Computed values

Pt2Ag3 (I4/mmm), on the lattice of Pt2Pd3 by PBEsol → mean distance to the nearest neighbour 2.743 Å, mean distance from the Ag site to its 12 nearest neighbours 2.751 Å
orthorhombic Br2 Sn1 (Pnma), ε_[001] = -1.5%, uniaxial by rev-vdW-DF2 → mean electron effective mass 0.52 electron masses
rhombohedral Al5 Ga1 In1 P7 (R3m), +2% (0001) biaxial strain by r2SCAN+rVV10 → hole mass (harmonic mean over directions) 0.412 m_e
ilmenite CdSnO3 (R-3) by DD-RSH-CAM → theoretical smallest direct gap 4.103 eV [experiment: band gap = 3.07 eV (ilmenite)]
trigonal S1 Te2 Zn3 (P3m1), ε_[1-100] = -0.5%, uniaxial by PBEsol → volume 24.9 Å³ per atom
trigonal Au3 Ca2 In2 Pd1 (P3m1), at 1 GPa by PBEsol → volume 20.9 Å³ per atom
tetragonal Ag1 Cu1 Pd4 Sn2 (P4/nmm), at 16 GPa by r2SCAN → lattice constant a 4.322 Å, lattice constant c 12.68 Å, density 11.70 g/cm³, mean distance to the nearest neighbour 2.664 Å, shortest distance from Pd to its first shell of neighbours 2.630 Å, longest distance from Pd to its first shell of neighbours 3.305 Å
cubic Au1 Cu4 Y1 (F-43m) by PBEsol+U → theoretical band gap 0.00 eV
MoPt12 (Im-3) by PET-OMat-S (machine-learned potential) → longitudinal speed of sound in a polycrystal 3.881 km/s, transverse speed of sound in a polycrystal 1.619 km/s, elastic Debye temperature 215.8 K
orthorhombic C1 O2 (Pnma), at 3 GPa by r2SCAN+D3(BJ) → theoretical band gap 7.54 eV
tetragonal C5 Ta1 Zr4 (I4/m) by HSE06 → density of states within about 0.2 eV of the Fermi level 0.148 states/eV per atom
orthorhombic C1 Ga1 V3 (Cmcm), at 1.5 GPa by optB88-vdW → density of states within about 0.2 eV of the Fermi level 0.625 states/eV per atom
K2TlPO4 (Imm2), +0.75% biaxial strain in the (001) plane by r2SCAN → theoretical band gap 4.25 eV
tetragonal As4 Be2 Pb1 Sn1 (I-4) by r2SCAN → volume 22.8 Å³ per atom
tetragonal Al5 Mo1 Rh4 (P4/mmm) by r2SCAN → elastic constant C13 154.7 GPa, elastic constant C33 301.1 GPa, elastic constant C44 125.8 GPa, largest spin moment on one atom 0.671 μB, Poisson's ratio (Hill average) 0.289, longitudinal speed of sound in a polycrystal 6.586 km/s
rhombohedral Br12 Cr1 Cs4 Ge1 (R-3m) by MACE-MPA-0 (machine-learned potential) → lowest optical phonon at the zone centre (negative if imaginary) 20.70 cm⁻¹